Simulation summary

When the transfer of the trimethylenemethane ligand from adsorbed Ru(tmm)(CO) to the Ru(10-15) surface to leave adsorbed Ru(CO) (tmm: trimethylenemethane) is calculated with harmonic transition-state theory on rev-vdW-DF2 (remark: this method missed its lab check on barriers), the log10 of the forward rate constant in s⁻¹ (200 °C) is 6.2, the log10 of the forward rate constant in s⁻¹ (300 °C) is 7.5, the log10 of the forward rate constant in s⁻¹ (400 °C) is 8.4 and the log10 of the backward rate constant in s⁻¹ (300 °C, per site at unit coverages) is 7.1.
When N(CH3)2* → CH3NCH2* + H* on the Sc/Si-terminated ScSi(010) surface (lattice constants c < a < b) is calculated with harmonic transition-state theory on optB88-vdW//rev-vdW-DF2 (remark: the same calculation in rev-vdW-DF2 missed its lab check on barriers), the log10 of the forward rate constant in s⁻¹ (200 °C) is 4.0, the log10 of the forward rate constant in s⁻¹ (300 °C) is 5.5 and the log10 of the forward rate constant in s⁻¹ (400 °C) is 6.6.
When the reaction Al(CH3CH(CH2)CH3)(iPr-amd)* → Al(CH3CH(CH2)CH3)* + iPr-amd* on Al/Co-terminated CoAl(110) (iPr-amd: N,N'-diisopropylacetamidinate) is calculated with harmonic transition-state theory on RPBE//rev-vdW-DF2, the log10 of the forward rate constant in s⁻¹ (200 °C) is 4.6, the log10 of the forward rate constant in s⁻¹ (300 °C) is 6.0, the log10 of the forward rate constant in s⁻¹ (400 °C) is 7.0 and the log10 of the backward rate constant in s⁻¹ (300 °C, per site at unit coverages) is 9.0.
We ran harmonic transition-state theory on optB88-vdW//rev-vdW-DF2 on conversion of the ring species cyclo[C(CH2CH3)(SiI3)CHCHCHCH]* to cyclo[C(CH2CH3)(SiI2)CHCHCHCH]* with release of I* onto Ni/Si-terminated NiSi(111) (remark: the same calculation in rev-vdW-DF2 missed its lab check on barriers; the barrier may be too low, as DFT didn't follow the whole path) and found that its log10 of the forward rate constant in s⁻¹ (200 °C) is 8.1, its log10 of the forward rate constant in s⁻¹ (300 °C) is 9.1, its log10 of the forward rate constant in s⁻¹ (400 °C) is 9.8, its log10 of the backward rate constant in s⁻¹ (300 °C, per site at unit coverages) is -6.6 and its log10 of the reaction probability per collision from the gas (300 °C) is 0.0.
When the surface reaction MoOF4(ads) + SiH3(ads) → MoOF3(ads) + SiH3F(ads) on Mo(110) is calculated with harmonic transition-state theory on RPBE//rev-vdW-DF2, the log10 of the forward rate constant in s⁻¹ (200 °C, per site at unit coverages) is 7.3, the log10 of the forward rate constant in s⁻¹ (300 °C, per site at unit coverages) is 8.2, the log10 of the forward rate constant in s⁻¹ (400 °C, per site at unit coverages) is 8.9 and the log10 of the backward rate constant in s⁻¹ (300 °C, per site at unit coverages) is -1.4.
We ran harmonic transition-state theory on rev-vdW-DF2 on MoF* + H* → Mo* + HF* on an Si-terminated tetragonal-phase MoSi2(112) slab (remark: this method missed its lab check on barriers; the saddle is only one stage's, and another may be higher; DFT didn't follow the whole path) and found that its log10 of the forward rate constant in s⁻¹ (200 °C, per site at unit coverages) is -8.8, its log10 of the forward rate constant in s⁻¹ (300 °C, per site at unit coverages) is -4.9, its log10 of the forward rate constant in s⁻¹ (400 °C, per site at unit coverages) is -2.1 and its log10 of the backward rate constant in s⁻¹ (300 °C, per site at unit coverages) is 12.4.
When SiClF3* → SiF3* + Cl* on the Si/Ti-terminated C54-TiSi2(131) surface (lattice parameters a < b < c) is calculated with harmonic transition-state theory on r²SCAN+rVV10//rev-vdW-DF2 (remark: the same calculation in rev-vdW-DF2 missed its lab check on barriers), the log10 of the forward rate constant in s⁻¹ (200 °C) is 10.5, the log10 of the forward rate constant in s⁻¹ (300 °C) is 10.9, the log10 of the forward rate constant in s⁻¹ (400 °C) is 11.1, the log10 of the backward rate constant in s⁻¹ (300 °C, per site at unit coverages) is -5.8 and the log10 of the reaction probability per collision from the gas (300 °C) is -0.1.
When the reaction tmeda* → CH3N(CH3)CH2CHN(CH3)CH3* + H* on Si-terminated NiSi2(111) (tmeda: tetramethylethylenediamine) is calculated with harmonic transition-state theory on rev-vdW-DF2 (remark: this method missed its lab check on barriers; the barrier may be too low, as DFT didn't follow the whole path), the log10 of the forward rate constant in s⁻¹ (200 °C) is -0.2, the log10 of the forward rate constant in s⁻¹ (300 °C) is 2.5, the log10 of the forward rate constant in s⁻¹ (400 °C) is 4.3, the log10 of the backward rate constant in s⁻¹ (300 °C, per site at unit coverages) is 2.8 and the log10 of the reaction probability per collision from the gas (300 °C) is -4.2.
We ran harmonic transition-state theory on r²SCAN+rVV10//rev-vdW-DF2 on the reaction cyclo[CCCH2CH2CCHCH2CH]* → cyclo[CCCH2CHCCHCH2CH]* + H* on Ir(111) (remark: the same calculation in rev-vdW-DF2 missed its lab check on barriers) and found that its log10 of the forward rate constant in s⁻¹ (200 °C) is 6.8, its log10 of the forward rate constant in s⁻¹ (300 °C) is 7.9, its log10 of the forward rate constant in s⁻¹ (400 °C) is 8.7 and its log10 of the backward rate constant in s⁻¹ (300 °C, per site at unit coverages) is 7.0.
We ran harmonic transition-state theory on RPBE//rev-vdW-DF2 on c-[C(O)CH2CHCHCHCH2CH2CH]* + O* → c-[C(O)CH2CHCHCHCHCH2CH]* + OH* on Cu(111) and found that its log10 of the forward rate constant in s⁻¹ (200 °C, per site at unit coverages) is 8.6, its log10 of the forward rate constant in s⁻¹ (300 °C, per site at unit coverages) is 9.3, its log10 of the forward rate constant in s⁻¹ (400 °C, per site at unit coverages) is 9.9 and its log10 of the backward rate constant in s⁻¹ (300 °C, per site at unit coverages) is 6.4.
We ran harmonic transition-state theory on optB88-vdW//rev-vdW-DF2 on the reaction Rh(EtCp)* → Rh(cyclo[C(CHCH3)CHCHCHCH])* + H* on Rh(211) (remark: the same calculation in rev-vdW-DF2 missed its lab check on barriers) and found that its log10 of the forward rate constant in s⁻¹ (200 °C) is 7.4, its log10 of the forward rate constant in s⁻¹ (300 °C) is 8.3, its log10 of the forward rate constant in s⁻¹ (400 °C) is 9.1 and its log10 of the backward rate constant in s⁻¹ (300 °C, per site at unit coverages) is 5.2.
We ran harmonic transition-state theory on RPBE//rev-vdW-DF2 on AlCl2I(ads) → AlCl2(ads) + I(ads) on Al-terminated Al3Ti(110) and found that its log10 of the forward rate constant in s⁻¹ (200 °C) is 11.9, its log10 of the forward rate constant in s⁻¹ (300 °C) is 12.0, its log10 of the forward rate constant in s⁻¹ (400 °C) is 12.1, its log10 of the backward rate constant in s⁻¹ (300 °C, per site at unit coverages) is 11.0 and its log10 of the reaction probability per collision from the gas (300 °C) is 0.0.
When the elementary step NH3* → NH2* + H* on the Si-terminated (011) surface of PtSi (axes b < a < c) is calculated with harmonic transition-state theory on rev-vdW-DF2 (remark: this method missed its lab check on barriers), the log10 of the forward rate constant in s⁻¹ (200 °C) is 5.1, the log10 of the forward rate constant in s⁻¹ (300 °C) is 6.3, the log10 of the forward rate constant in s⁻¹ (400 °C) is 7.2, the log10 of the backward rate constant in s⁻¹ (300 °C, per site at unit coverages) is -0.5 and the log10 of the reaction probability per collision from the gas (300 °C) is -0.2.
We ran harmonic transition-state theory on r²SCAN+rVV10//rev-vdW-DF2 on SiBr3CH3(ads) → SiBr2CH3(ads) + Br(ads) on Si-terminated Mo3Si(110) (remark: the same calculation in rev-vdW-DF2 missed its lab check on barriers; an adsorbed state has a lower form, perhaps behind a barrier; DFT didn't follow the whole path) and found that its log10 of the forward rate constant in s⁻¹ (200 °C) is 9.5, its log10 of the forward rate constant in s⁻¹ (300 °C) is 10.0 and its log10 of the forward rate constant in s⁻¹ (400 °C) is 10.3.
We ran harmonic transition-state theory on r²SCAN+rVV10//rev-vdW-DF2 on the reaction CH3NCH* → CH3NC* + H* on Mo/N-terminated β-Mo2N(001) (remark: the same calculation in rev-vdW-DF2 missed its lab check on barriers) and found that its log10 of the forward rate constant in s⁻¹ (200 °C) is 8.8, its log10 of the forward rate constant in s⁻¹ (300 °C) is 9.6, its log10 of the forward rate constant in s⁻¹ (400 °C) is 10.2 and its log10 of the backward rate constant in s⁻¹ (300 °C, per site at unit coverages) is 8.4.
We ran harmonic transition-state theory on rev-vdW-DF2 on CH2CHCCH(ads) → CH2CHCC(ads) + H(ads) on Al-terminated Al3Ta(110) (remark: this method missed its lab check on barriers) and found that its log10 of the forward rate constant in s⁻¹ (200 °C) is 1.9, its log10 of the forward rate constant in s⁻¹ (300 °C) is 3.9, its log10 of the forward rate constant in s⁻¹ (400 °C) is 5.4, its log10 of the backward rate constant in s⁻¹ (300 °C, per site at unit coverages) is 5.5 and its log10 of the reaction probability per collision from the gas (300 °C) is 0.0.
When the reaction Al(CH3)2(Cp)* → Al(CH3)2* + (Cp)* on Al-terminated γ-TiAl(110) is calculated with harmonic transition-state theory on rev-vdW-DF2 (remark: this method missed its lab check on barriers; only an estimate, as no saddle converged; further bonds break past the saddle), the log10 of the forward rate constant in s⁻¹ (200 °C) is 9.1, the log10 of the forward rate constant in s⁻¹ (300 °C) is 9.7, the log10 of the forward rate constant in s⁻¹ (400 °C) is 10.2, the log10 of the backward rate constant in s⁻¹ (300 °C, per site at unit coverages) is 7.2 and the log10 of the reaction probability per collision from the gas (300 °C) is -0.2.
We ran harmonic transition-state theory on optB88-vdW//rev-vdW-DF2 on the reaction Al(dmap)Cl2* → AlCl2* + dmap* on Al/Ni-terminated NiAl(110) (dmap: 1-dimethylamino-2-propoxide) (remark: the same calculation in rev-vdW-DF2 missed its lab check on barriers; an adsorbate has partly split; DFT didn't follow the whole path) and found that its log10 of the forward rate constant in s⁻¹ (200 °C) is 0.1, its log10 of the forward rate constant in s⁻¹ (300 °C) is 2.4 and its log10 of the forward rate constant in s⁻¹ (400 °C) is 4.0.
When dissociation of adsorbed SiH3OC(CH3)(CHC(CH3)(O)) into acac* and SiH3* on Co(0001) (acac: acetylacetonate) is calculated with harmonic transition-state theory on optB88-vdW//rev-vdW-DF2 (remark: the same calculation in rev-vdW-DF2 missed its lab check on barriers; a lower, chelated state may have been missed; the path may rise further; it probably has a faster way to split; only an estimate, as no saddle converged; further bonds break past the saddle), the log10 of the forward rate constant in s⁻¹ (200 °C) is 10.7, the log10 of the forward rate constant in s⁻¹ (300 °C) is 10.9 and the log10 of the forward rate constant in s⁻¹ (400 °C) is 11.1.
We ran harmonic transition-state theory on RPBE//rev-vdW-DF2 on CH3CH2CH2* → CH3CHCH2* + H* on N/Ti-terminated TiN(100) and found that its log10 of the forward rate constant in s⁻¹ (200 °C) is 1.9, its log10 of the forward rate constant in s⁻¹ (300 °C) is 3.9, its log10 of the forward rate constant in s⁻¹ (400 °C) is 5.3 and its log10 of the backward rate constant in s⁻¹ (300 °C, per site at unit coverages) is 9.4.
We ran harmonic transition-state theory on optB88-vdW//rev-vdW-DF2 on WO2(CH3)Cl* + H* → WO2Cl* + CH4* on W(110) (remark: the same calculation in rev-vdW-DF2 missed its lab check on barriers; the saddle is only one stage's, and another may be higher; DFT didn't follow the whole path) and found that its log10 of the forward rate constant in s⁻¹ (200 °C, per site at unit coverages) is -2.3, its log10 of the forward rate constant in s⁻¹ (300 °C, per site at unit coverages) is 0.3, its log10 of the forward rate constant in s⁻¹ (400 °C, per site at unit coverages) is 2.2 and its log10 of the backward rate constant in s⁻¹ (300 °C, per site at unit coverages) is 0.7.
We ran harmonic transition-state theory on rev-vdW-DF2 on the fragmentation of adsorbed SiH3SiH2 into SiH3 and SiH2 adspecies on Si-terminated TaSi2(10-12) (remark: this method missed its lab check on barriers; only an estimate, as no saddle converged) and found that its log10 of the forward rate constant in s⁻¹ (200 °C) is 10.7, its log10 of the forward rate constant in s⁻¹ (300 °C) is 11.0, its log10 of the forward rate constant in s⁻¹ (400 °C) is 11.2 and its log10 of the backward rate constant in s⁻¹ (300 °C, per site at unit coverages) is 8.4.
When the reaction Ta(CH3)Cl* → TaCl* + CH3* on N-terminated ε-TaN(10-11) is calculated with harmonic transition-state theory on r²SCAN+rVV10//rev-vdW-DF2 (remark: the same calculation in rev-vdW-DF2 missed its lab check on barriers), the log10 of the forward rate constant in s⁻¹ (200 °C) is 7.3, the log10 of the forward rate constant in s⁻¹ (300 °C) is 8.3, the log10 of the forward rate constant in s⁻¹ (400 °C) is 9.0 and the log10 of the backward rate constant in s⁻¹ (300 °C, per site at unit coverages) is 7.8.
We ran harmonic transition-state theory on optB88-vdW//rev-vdW-DF2 on SiF2I(ads) → SiFI(ads) + F(ads) on Si-terminated tetragonal WSi2(112) (remark: the same calculation in rev-vdW-DF2 missed its lab check on barriers) and found that its log10 of the forward rate constant in s⁻¹ (200 °C) is 7.5, its log10 of the forward rate constant in s⁻¹ (300 °C) is 8.3, its log10 of the forward rate constant in s⁻¹ (400 °C) is 8.8 and its log10 of the backward rate constant in s⁻¹ (300 °C, per site at unit coverages) is 6.6.
We ran harmonic transition-state theory on rev-vdW-DF2 on the dissociation of Al(CH3CH(CH2)CH3)2(Cp)* into Al(CH3CH(CH2)CH3)(Cp)* and CH3CH(CH2)CH3* on Al/Rh-terminated RhAl(110) (remark: this method missed its lab check on barriers) and found that its log10 of the forward rate constant in s⁻¹ (200 °C) is 7.6, its log10 of the forward rate constant in s⁻¹ (300 °C) is 8.3, its log10 of the forward rate constant in s⁻¹ (400 °C) is 8.9, its log10 of the backward rate constant in s⁻¹ (300 °C, per site at unit coverages) is 6.3 and its log10 of the reaction probability per collision from the gas (300 °C) is 0.0.
We ran harmonic transition-state theory on RPBE//rev-vdW-DF2 on the reaction CH3CH* → CH3* + CH* on Si-terminated Mo5Si3(110) and found that its log10 of the forward rate constant in s⁻¹ (200 °C) is -6.5, its log10 of the forward rate constant in s⁻¹ (300 °C) is -3.1, its log10 of the forward rate constant in s⁻¹ (400 °C) is -0.6 and its log10 of the backward rate constant in s⁻¹ (300 °C, per site at unit coverages) is -2.4.
We ran harmonic transition-state theory on rev-vdW-DF2 on cyclo[C(CH2CH3)(SiI2)CHCHCHCH]* → EtCp* + SiI2* on Si-terminated CoSi2(111) (remark: this method missed its lab check on barriers) and found that its log10 of the forward rate constant in s⁻¹ (200 °C) is 6.0, its log10 of the forward rate constant in s⁻¹ (300 °C) is 7.2, its log10 of the forward rate constant in s⁻¹ (400 °C) is 8.1 and its log10 of the backward rate constant in s⁻¹ (300 °C, per site at unit coverages) is 3.8.